DFT results

| crystal | symmetry | theory | remark | median optical transition energy [eV] |
|---|---|---|---|---|
| cubic perovskite TiBaO3 | - | DFT (PBEsol) | - | 6.082 |
| cubic antiperovskite Ca3GeO | - | HSE06 hybrid DFT | doubtful | 3.565 |
| VAsO5 | P4/nmm | TASK | - | 7.033 |
| Ga6Sr4O12S | I-43m | mTASK | - | 12.53 |